Simulation summary

1. Hg2ZnS3 [Cc]: r²SCAN+rVV10 magnetic moment 0.00 μ_B/atom